MnAl₂TiO₆ (R3, No. 146) ((0001) biaxial strain, ε = +1%) was studied in HLE17 (remark: not the ground state), where its net moment equals 0.50 μB/atom.
Ca₂CdPBi (Cmc2₁, No. 36) ([100] axis strained by -2.25%, remaining dimensions unchanged) was studied in r²SCAN, where its energy relative to the unstrained cell equals 4.871 meV/atom and its uniaxial stress, positive in tension equals -2.447 GPa.
Within WC, Sr₂SiO₄ (I4/mmm, No. 139) is found to have a volume of 12.0 Å³/atom.
Within BEEF-vdW, Re₈Ge (I4/mmm, No. 139) is found to have an energy of formation of 0.12 eV/atom.
Within LDA, V₄GaPb (P4/mmm, No. 123) is found to have a density of states within about 0.2 eV of the Fermi level of 0.635 states/eV per atom.
Experimentally, unstrained AgGaP2Se6 (α, orthorhombic, Pbca) has a band gap of 2.6 eV. AgGaP2Se6 (P-31c) (-0.5% biaxial strain in the (0001) plane) was studied in SG4, where its computed band gap equals 0.59 eV.
Mg2Cd8S6TeSe3 (Pm) was studied in r²SCAN, where its shortest distance from Se to its first shell of neighbours equals 2.535 Å and its longest distance from Se to its first shell of neighbours equals 2.687 Å.
Within GGA-PBEsol, NiAgSn₆ (R3̄, No. 148) is found to have a volume of 23.5 Å³/atom.